SnSi₃ (P-4m2); r2SCAN; computed energy gap between occupied and unoccupied states: 0.185 eV
BaBr₂F₈ (I-4), neutral Br vacancy (VBr), simulation box of 44 atoms; HSE06; computed energy gap between occupied and unoccupied states: 0.039 eV; cell spin magnetic moment: 3 Bohr magnetons; highest spin moment of any atom: 0.625 Bohr magnetons